Simulation summary

formula, symmetry, case, functional, remark, result
3C-SiC, F-43m, -2% biaxial strain in the (001) plane, MS2, -, energy relative to the unstrained structure 13.26 meV per atom; average in-plane stress (tensile positive) -9.787 GPa
Bi2O2Se, I4/mmm, [001] axis strained uniaxially by +0.75%, PBEsol, -, "energy relative to the unstrained structure 0.358 meV per atom; σ (uniaxial, tension positive) 0.797 GPa"
Pb4AuPd, I422, "+2.4% (001) biaxial strain, out-of-plane dimension fixed", PBE, doubtful, energy relative to the unstrained structure 10.67 meV per atom
GaInNAs, R3m, [0001] axis strained uniaxially by +2%, SevenNet-l3i5 (machine-learned potential), -, "energy relative to the unstrained structure 2.755 meV per atom; σ (uniaxial, tension positive) 2.219 GPa"
InGa5P5As, P3m1, "+2% uniaxial strain along [0001], other dimensions held", revPBE, -, "energy relative to the unstrained structure 3.903 meV per atom; σ (uniaxial, tension positive) 2.740 GPa"
NiPdPtRu, Pmmm, strained +1.5% in shear between [001] and [010], PET-OMAD-S (machine-learned potential), -, energy relative to the unstrained structure 1.265 meV per atom; tangential stress 1.995 GPa
MoW2O9, Cmmm, (001)-plane biaxial strain: +3%, PET-OMat-S (machine-learned potential), -, energy relative to the unstrained structure 34.99 meV per atom; average in-plane stress (tensile positive) 11.36 GPa
SiO2, Ima2, (001)-plane biaxial strain: +0.8%, non-SCC DFTB (tight binding), -, energy relative to the unstrained structure 0.913 meV per atom; average in-plane stress (tensile positive) 1.086 GPa